DFT results

hydroxylated monoclinic ZrO2(-111), with 4.5 bridging OH per nm², reaction O-H* + Ru(EtCp)2 → O-Ru(EtCp)* + EtCpH (Ru(EtCp)2 = bis(ethylcyclopentadienyl)ruthenium) at a full inhibitor layer of aniline (bound by aniline + OH* → C6H6N* + H2O; 2.3 per nm²), 1.33 nm² cell, gas at 10 Pa | transition-state theory on ωB97M-V//r2SCAN+rVV10 (remark: not checked against measurements; from a constrained structure, not a true saddle; with estimated vibrations) | k_B T² d ln k/dT for the reaction from the adsorbed state at 250 °C 2.28 eV | log10 of the first-order rate constant for reaction of the adsorbed species, in s⁻¹, at 250 °C -9.5 | log10 γ (γ = reaction probability per collision) at 250 °C -17.4
amorphous HfO2 with 6.7 OH per nm², reaction Hf(NMe2)4 → HfC8H24N4(H)* (in which the surface's O-H bond parts, with what it took from the surface in brackets; Hf(NMe2)4 = tetrakis(dimethylamido)hafnium) at a full inhibitor layer of aniline (bound by aniline + OH* → C6H6N* + H2O; 4.2 per nm²), less one molecule per cell,, 1.19 nm² cell, gas at 10 Pa | transition-state theory on optB88-vdW//r2SCAN+rVV10 (remark: not checked against measurements; from a constrained structure, not a true saddle; one patch of a glass that a learned potential made; with estimated vibrations) | k_B T² d ln k/dT for the reaction from the adsorbed state at 250 °C 0.09 eV | log10 of the first-order rate constant for reaction of the adsorbed species, in s⁻¹, at 250 °C 9.1 | log10 of the reverse rate constant in s⁻¹ at 250 °C 12.0 | lg(r_f / s⁻¹) per site, reverse reaction excluded, T = 250 °C 3.8
β-Si3N4(0001) with 6.0 Cl and 6.0 NH per nm², reaction Cl* + SiMe3(NMe2) → NMe2* + SiMe3Cl (SiMe3(NMe2) = (dimethylamino)trimethylsilane), 1.50 nm² cell, gas at 10 Pa | transition-state theory on ωB97M-V//r2SCAN+rVV10 (remark: r2SCAN+rVV10 missed its lab check on sticking probabilities; the saddle covers only part of the step) | k_B T² d ln k/dT for the reaction from the adsorbed state at 250 °C 3.78 eV | log10 of the first-order rate constant for reaction of the adsorbed species, in s⁻¹, at 250 °C -28.5 | log10 of the reverse rate constant in s⁻¹ at 250 °C -29.0 | log10 γ (γ = reaction probability per collision) at 250 °C -41.4
clean Cu(111), reaction RuO4 → RuO3* + O* at a full inhibitor layer of HCOOH (bound by HCOOH → CHO2* + ½ H2; 6.7 per nm²), less one molecule per cell,, surface cell area 1.48 nm², p = 10 Pa | transition-state theory on rev-vdW-DF2//r2SCAN+rVV10 (remark: not checked against measurements; from a constrained structure, not a true saddle; its electronic state is in doubt; the inhibitors move aside, over an unknown barrier; with estimated vibrations) | k_B T² d ln k/dT for the reaction from the adsorbed state at 250 °C 0.99 eV | log10 of the first-order rate constant for reaction of the adsorbed species, in s⁻¹, at 250 °C 3.6 | log10 of the reverse rate constant in s⁻¹ at 250 °C 3.3 | lg(r_f / s⁻¹) per site, reverse reaction excluded, T = 250 °C 3.5
clean TiN(100), reaction [C4H4N]* + MoO2Cl2 → Cl* + [C4H4N]MoO2Cl* at a full inhibitor layer of pyrrole (bound by pyrrole → C4H4N* + ½ H2; 3.9 per nm²), surface cell area 1.78 nm², p = 10 Pa | transition-state theory on rev-vdW-DF2//r2SCAN+rVV10 (remark: not checked against measurements; its electronic state is in doubt; other bonds change too; with estimated vibrations) | k_B T² d ln k/dT for the reaction from the adsorbed state at 400 °C 0.69 eV | log10 of the first-order rate constant for reaction of the adsorbed species, in s⁻¹, at 400 °C 8.1 | log10 of the reverse rate constant in s⁻¹ at 400 °C 9.8 | lg(r_f / s⁻¹) per site, reverse reaction excluded, T = 400 °C 4.1
clean Ru(0001), reaction HfCp(NMe2)3 → C11H22HfN3* + H* (by C-H scission; HfCp(NMe2)3 = (cyclopentadienyl)tris(dimethylamido)hafnium) at a full inhibitor layer of aniline (bound by aniline → C6H6N* + ½ H2; 1.9 per nm²), surface cell area 1.57 nm², p = 10 Pa | transition-state theory on optB88-vdW//r2SCAN+rVV10 (remark: not checked against measurements; with estimated vibrations) | k_B T² d ln k/dT for the reaction from the adsorbed state at 250 °C 0.64 eV | log10 of the first-order rate constant for reaction of the adsorbed species, in s⁻¹, at 250 °C 2.2 | log10 of the reverse rate constant in s⁻¹ at 250 °C 5.4 | log10 γ (γ = reaction probability per collision) at 250 °C -6.1
amorphous SiO2 with 4.1 OH per nm², reaction [C4H12NSi]* + Ru(dmbd)(CO)3 → [C4H12NSi]Ru(dmbd)(CO)2* + CO (Ru(dmbd)(CO)3 = tricarbonyl(2,3-dimethylbutadiene)ruthenium) at a full inhibitor layer of bis(dimethylamino)dimethylsilane (bound by SiMe2(NMe2)2 + H* → SiC4H12N* + C2H7N; 2.1 per nm²), less one molecule per cell,, 1.45 nm² cell, gas at 10 Pa | transition-state theory on optB88-vdW//r2SCAN+rVV10 (remark: not checked against measurements; a higher saddle may lie on the way; an unconfirmed saddle; one patch of a glass that a learned potential made; the reference layer relaxed to a lower form; the slab has a lower form; with estimated vibrations) | k_B T² d ln k/dT for the reaction from the adsorbed state at 250 °C 1.96 eV | log10 of the first-order rate constant for reaction of the adsorbed species, in s⁻¹, at 250 °C -7.8 | log10 of the reverse rate constant in s⁻¹ at 250 °C 8.0 | log10 γ (γ = reaction probability per collision) at 250 °C -18.6
hydrogen-terminated 4H-SiC(0001) surface with one H bonded to each topmost Si, reaction Si-H* + BuSH → Si-SBu* + H2 (BuSH = butanethiol), surface cell area 0.98 nm², p = 10 Pa | transition-state theory on HSE06-D3(BJ)//r2SCAN+rVV10 (remark: r2SCAN+rVV10 missed its lab check on sticking probabilities; on the hexagonally stacked one of this polytype's two terraces) | k_B T² d ln k/dT for the reaction from the adsorbed state at 250 °C 2.08 eV | log10 of the first-order rate constant for reaction of the adsorbed species, in s⁻¹, at 250 °C -8.3 | log10 of the reverse rate constant in s⁻¹ at 250 °C -12.7 | log10 γ (γ = reaction probability per collision) at 250 °C -21.0
amorphous Al2O3 with 7.2 OH per nm², carrying the product of O-H* + Ru(EtCp)2 → O-Ru(EtCp)* + EtCpH, reaction Ru(EtCp)* + H2 → RuH(EtCp)* + H* (with that H on an atom that held the fragment), 1.11 nm² cell, gas at 10 Pa | transition-state theory on ωB97M-V//r2SCAN+rVV10 (remark: not checked against measurements; one patch of a glass that a learned potential made; the adsorbed molecule has a nearly broken bond; the slab has a lower form) | k_B T² d ln k/dT for the reaction from the adsorbed state at 250 °C 0.99 eV | log10 of the first-order rate constant for reaction of the adsorbed species, in s⁻¹, at 250 °C 3.5 | lg(r_f / s⁻¹) per site, reverse reaction excluded, T = 250 °C -5.9
clean W(110), reaction C6H9* + H2 → hexyne + H* at a full inhibitor layer of 3-hexyne (bound by hexyne → C6H9* + ½ H2; 3.4 per nm²), surface cell area 1.48 nm², p = 10 Pa | transition-state theory on r2SCAN+rVV10 (remark: this method missed its lab check on layers' densities and losses; a barrierless path may exist; a higher saddle may lie on the way; the saddle may be that of another motion) | k_B T² d ln k/dT for the reaction from the adsorbed state at 250 °C 0.94 eV | log10(ν / s⁻¹) of the reaction out of the adsorbed state at 250 °C 13.1 | log10 of the first-order rate constant for reaction of the adsorbed species, in s⁻¹, at 250 °C 4.1 | log10 of the reverse rate constant in s⁻¹ at 250 °C -1.9 | log10 γ (γ = reaction probability per collision) at 250 °C -24.3
clean Mo(110), reaction Mo(PhEt)2 → C16H19Mo* + H* (by C-H scission; Mo(PhEt)2 = bis(ethylbenzene)molybdenum) at a full inhibitor layer of acetylacetone (enol) (bound by Hacac → C5H7O2* + ½ H2; 3.3 per nm²), less one molecule per cell,, surface cell area 1.54 nm², p = 10 Pa | transition-state theory on r2SCAN+rVV10 (remark: not checked against measurements; with estimated vibrations) | k_B T² d ln k/dT for the reaction from the adsorbed state at 250 °C 0.59 eV | log10(ν / s⁻¹) of the reaction out of the adsorbed state at 250 °C 12.5 | log10 of the first-order rate constant for reaction of the adsorbed species, in s⁻¹, at 250 °C 6.8 | log10 of the reverse rate constant in s⁻¹ at 250 °C 0.9 | log10 γ (γ = reaction probability per collision) at 250 °C -3.7
bare C54-TiSi2(001), reaction HfCl4 → HfCl3* + Cl* at a full inhibitor layer of 3-hexyne (bound by hexyne → C6H9* + H*; 2.6 per nm²), 1.57 nm² cell, gas at 10 Pa | transition-state theory on rev-vdW-DF2//r2SCAN+rVV10 (remark: not checked against measurements; an unconfirmed saddle; other bonds change too; the slab has a lower form; with estimated vibrations) | k_B T² d ln k/dT for the reaction from the adsorbed state at 250 °C 1.29 eV | log10 of the first-order rate constant for reaction of the adsorbed species, in s⁻¹, at 250 °C -0.5 | log10 of the reverse rate constant in s⁻¹ at 250 °C 11.1 | lg(r_f / s⁻¹) per site, reverse reaction excluded, T = 250 °C -10.4
bare Pt(111), reaction BuPO3H2 → O2P(OH)Bu* + H* (by O-H scission; BuPO3H2 = butylphosphonic acid), 1.07 nm² cell, gas at 10 Pa | transition-state theory on optB88-vdW//r2SCAN+rVV10 (remark: r2SCAN+rVV10 missed its lab check on sticking probabilities; its electronic state is in doubt) | k_B T² d ln k/dT for the reaction from the adsorbed state at 250 °C 0.58 eV | log10 of the first-order rate constant for reaction of the adsorbed species, in s⁻¹, at 250 °C 7.2 | log10 of the reverse rate constant in s⁻¹ at 250 °C 9.0 | log10 γ (γ = reaction probability per collision) at 250 °C 0.0
OH-terminated amorphous TiO₂ (4.1 OH nm⁻²), reaction O-H* + Ru(EtCp)2 → O-Ru(EtCp)* + EtCpH (Ru(EtCp)2 = bis(ethylcyclopentadienyl)ruthenium) at a full inhibitor layer of aniline (bound by aniline + OH* → C6H6N* + H2O; 2.7 per nm²), less one molecule per cell,, surface cell area 1.46 nm², p = 10 Pa | transition-state theory on HSE06-D3(BJ)//r2SCAN+rVV10 (remark: not checked against measurements; an unconfirmed saddle; one patch of a glass that a learned potential made; with estimated vibrations) | k_B T² d ln k/dT for the reaction from the adsorbed state at 250 °C 2.21 eV | log10 of the first-order rate constant for reaction of the adsorbed species, in s⁻¹, at 250 °C -7.2 | log10 of the reverse rate constant in s⁻¹ at 250 °C 1.5 | log10 γ (γ = reaction probability per collision) at 250 °C -14.2
disordered RuO₂ on Ru(0001) with an OH density of 3.8 nm⁻² (ruthenium native-oxide model), reaction O-H* + RuO4 → O-RuO3(OH)*, surface cell area 1.57 nm², p = 10 Pa | transition-state theory on rev-vdW-DF2//r2SCAN+rVV10 (remark: this method missed its lab check on sticking probabilities; a structure isn't fully relaxed; includes a rearrangement of the surface; its electronic state is in doubt; one patch of a glass that a learned potential made) | k_B T² d ln k/dT for the reaction from the adsorbed state at 250 °C 0.58 eV | log10 of the first-order rate constant for reaction of the adsorbed species, in s⁻¹, at 250 °C 7.5 | lg(r_f / s⁻¹) per site, reverse reaction excluded, T = 250 °C 4.3